r²SCAN run on molybdenum (Mo) (space group Im-3m), interstitial S atom, energetically preferred site, S with 6 neighboring Mo finished: S vibrational energy ħω (lowest of three modes, frozen host lattice) = 46 meV, intermediate ħω of the three localized S modes in a rigid host lattice = 46 meV, vibrational quantum hν of S in a rigid host (stiffest of three modes) = 73 meV